(benzene)(1,3-cyclohexadiene)ruthenium adsorbed on bare Ru(0001), 0.99 intact molecules per nm² | r2SCAN+rVV10 (remark: partly dissociated, with a bond stretched by over 18%; at best metastable, as a reacted form is lower in r2SCAN+rVV10) | net QTAIM charge of the adsorbate: -0.58 e | ΔΦ_ads: -1.56 eV
H2O2 adsorbed on the clean Mo(110) surface, coverage 0.89 per nm², reacted: split into 2 × OH (on Mo), 1 O-O bond opened | rev-vdW-DF2 (remark: the same calculation in r2SCAN+rVV10 missed its lab check) | reactive adsorption energy from the gas (negative if exothermic): -6.29 eV
TiSi (space group Pnma), off-stoichiometric, +0.2 at.% Ti | r2SCAN + dilute-defect thermodynamics (remark: this method missed its lab check on diffusion in compounds) | Ea,eff(V_Si, ∥b, 300 °C), formation + migration: 1.48 eV | Ea,eff(V_Ti, ∥b, 300 °C), formation + migration: 6.99 eV | effective Ea of diffusion by the divacancy mechanism at 300 °C, b direction, sum of formation and migration energies: 5.15 eV | Q_eff for Si interstitial-mediated diffusion, ∥ b, 300 °C (E_f + Em): 7.57 eV
inward hopping of Si at the Ta (110) facet, 1.6 Si atoms/nm², from its most stable site on the surface to that 2.15 to 4.3 Å deep | r2SCAN+rVV10 on rescaled rev-vdW-DF2 geometries (remark: not checked against measurements; the saddle leads to a state with a displaced host atom) | overall activation energy (no ZPE): 4.30 eV
wurtzite AlN, gold substituting for aluminum (Au_Al), isotropic average, defect density 1e20 cm-3, +1 charge state, 3 unpaired spins, electron-phonon scattering not included | HSE06 (partly with r2SCAN force constants) + T-matrix and Boltzmann transport (remark: the same calculation in r2SCAN missed its lab check on dopants that give free carriers; leaves out scattering by the defect's spin or reorientation; from a small supercell, whose images affect the defect strongly) | lattice thermal conductivity at 300 K with defect scattering from the mass difference only: 119 W/mK
the gas-phase reaction PtO → Pt + O | a collision-limit estimate on r2SCAN-D4//PBE0-D3(BJ) with Lindemann falloff (remark: not checked against measurements; spin-orbit coupling is treated only roughly; a ground state's spin is unsure) | log10(k_max / s⁻¹) at 300 °C in 100 Pa N2, with k_max an upper bound on the rate constant: -30.7
CF3 on the (111) surface of copper | rev-vdW-DF2 | net atoms-in-molecules (AIM) charge of the adsorbate: -0.47 e | work-function difference between the surface with and without the adsorbate, one adsorbate per 0.9 nm²: 0.60 eV | maximum harmonic vibrational wavenumber of the adsorbate: 980 1/cm
anatase TiO2 (space group I41/amd), scandium substituting for titanium (Sc_Ti), at the chemical-potential limit giving the lowest formation energy, Δμ(Sc) = -8.03 eV, Δμ(Ti) = -7.8 eV (elemental references) | r2SCAN with HSE06 band edges (remark: not checked against measurements) | E_form at the VBM (q = +3): -0.20 eV | E_form at the VBM (q = +2): 0.55 eV | E_form at the VBM (q = +1): 1.61 eV | E_form at the VBM (q = -1): 2.69 eV | formation energy (EF = Eg/2): 0.88 eV
NbSi2(10-12)-Si surface carrying an atomic C adlayer, 1.53 nm² surface supercell | RPBE//rev-vdW-DF2 (remark: not checked against measurements; the surface itself rearranges; at best metastable in rev-vdW-DF2) | integral formation energy per adsorbate at 5.9 nm⁻², CH4(g)/H2(g) references: 2.46 eV | integral formation energy per adsorbate at 8.5 nm⁻², CH4(g)/H2(g) references: 2.53 eV
a-InGaZnO (In:Ga:Zn = 10:1:1), O atom (bonded to 4 In; 2.82 Å from the defect) at interstitial H (charge +1; as a hydroxyl; nearest metals In at 2.5 Å, In at 2.6 Å, In at 2.8 Å, In at 2.9 Å and In at 2.9 Å) | HSE06 on r2SCAN geometries (remark: such values missed their lab check; a learned potential made the glass; the structure isn't a minimum in HSE06; includes a lasting rearrangement of the glass) | ¹⁷O quadrupole coupling C_Q (eQV_zz/h): -2.82 MHz
aqueous [In(HSO4)(H2O)5]²⁺, octahedral, singlet, ligand bound by 1 sulfuryl O, protonated at sulfuryl O; ligand, in any protonation state: sulfate | ωB97M-V/SMD//B3LYP-D4 with 12 explicit outer waters | total IAO charge on the outer water molecules: 0.91 e
formation of [Sr(C2H3O2)(H2O)8]⁺ from [Sr(H2O)9]²⁺ and C2H3O2⁻ with release of H2O in aqueous solution, ligand, in any protonation state: acetate | ωB97M-V/SMD//B3LYP-D4 with no outer waters (remark: this method missed its lab check; the method's mean absolute error on like measurements is 8.1 log units) | binding constant expressed as log10 K at 25 °C: 2.5 | standard reaction free energy ΔG° at 25 °C: -14.5 kJ/mol
gas-phase reaction GeH3(NiPr2) → GeH2 + HNiPr2 | PBE0-D3(BJ) (remark: not checked against measurements) | heat of reaction at 298 K (ΔH, negative if exothermic): 140.9 kJ/mol | ΔS_rxn at 298 K and 1 bar: 164 J/(mol K)
underdense amorphous InGaZnO4 of density 4.75 g/cm³, O atom (neighbours Ga at 1.92 Å (which has 4 O), In at 2.04 Å (5 O), In at 2.08 Å (4 O); 2.49 Å from the defect) at an O vacancy holding one H (charge -1; as H on metal; the missing O was bonded to 1 In, 1 Ga and 2 Zn; nearest metals Zn at 1.7 Å, Ga at 2.0 Å, Zn at 2.3 Å, In at 2.5 Å and Zn at 3.2 Å) | HSE06 on r2SCAN geometries (remark: such values missed their lab check; a learned potential made the glass; it may ionize in a larger cell; metals trap two of the electrons, and in HSE06 such forms are almost never as stable as charge +1) | ¹⁷O quadrupole coupling C_Q (eQV_zz/h): 5.62 MHz | η (EFG): 0.22
O vacancy binding two H atoms in amorphous In-Ga-Zn-O (In:Ga:Zn = 1:3:2), site mean | DD-PBE0 (remark: a learned potential made the glass; not checked against measurements) | easiest single-hop barrier for hydrogen migration among the metal cations, charge state 0: 0.72 eV | lowest single-step Ea (2 M–H → H2, q = 0): 1.48 eV | lowest single-hop activation energy Ea for hydroxyl formation by one of two metal-bound H, the other staying on a metal (charge 0): 1.54 eV
a free-standing (11-20) film of 6 cation layers cut from wurtzite (P63mc) ZnO, bare | r2SCAN+rVV10 (remark: the same calculation in HSE06 missed its lab check; the k-mesh can miss a band edge) | IP (bulk VBM, average of both sides): 6.30 eV